DFT results

Rh (metallic rhodium), neutral N interstitial defect, 27-atom supercell; PBEsol; maximum displacement of a host atom from its unrelaxed position 0.098 Å
ZrHfH4 (Imma, orthorhombic), neutral O interstitial defect, 24-atom supercell; r²SCAN; maximum displacement of a host atom from its unrelaxed position 2.282 Å
Si3CGe2 (P3m1, trigonal), neutral Cu interstitial defect, 24-atom supercell; PBEsol; maximum displacement of a host atom from its unrelaxed position 0.739 Å
Sc4InN5 (C2/m), neutral Li interstitial, 30-atom cell; PBE; maximum displacement of a host atom from its unrelaxed position 0.287 Å
CdHg2ZnS4 (Amm2), neutral Li interstitial, 32-atom cell; PBEsol; maximum displacement of a host atom from its unrelaxed position 0.114 Å
Zr2CN (P4/mmm, tetragonal), neutral interstitial N, 32-atom supercell; PBE; maximum displacement of a host atom from its unrelaxed position 0.213 Å
2H-tungsten diselenide, neutral O interstitial defect, 24-atom supercell; PBE+D3(BJ); maximum displacement of a host atom from its unrelaxed position 0.098 Å
α-TeO2 (P41212), neutral H interstitial, 24-atom cell; PBE; maximum displacement of a host atom from its unrelaxed position 0.312 Å
AlInCTe (R3m, rhombohedral), neutral interstitial In, 28-atom supercell; PBEsol; maximum displacement of a host atom from its unrelaxed position 0.289 Å
kesterite copper zinc tin sulfide, neutral interstitial Sn, 32-atom supercell; PBEsol; maximum displacement of a host atom from its unrelaxed position 1.894 Å
NbTaTiC3 (P3m1, trigonal), neutral N interstitial defect, 24-atom supercell; PBEsol; maximum displacement of a host atom from its unrelaxed position 0.164 Å
CsBi (P21/c), neutral Bi vacancy (site 3 of 4), 32-atom cell; PBE; maximum displacement of a host atom from its unrelaxed position 0.432 Å
β-pearl ash, neutral Cu interstitial defect, 36-atom supercell; r²SCAN; maximum displacement of a host atom from its unrelaxed position 1.447 Å
Si2CGe (R3m), neutral O interstitial, 28-atom cell; r²SCAN; maximum displacement of a host atom from its unrelaxed position 0.243 Å
GeSi2C2Sn (P3m1, trigonal), neutral O interstitial defect, 24-atom supercell; PBE; maximum displacement of a host atom from its unrelaxed position 0.458 Å
LiZnSb (Cmc21), neutral Zn interstitial, 24-atom cell; LDA; maximum displacement of a host atom from its unrelaxed position 2.161 Å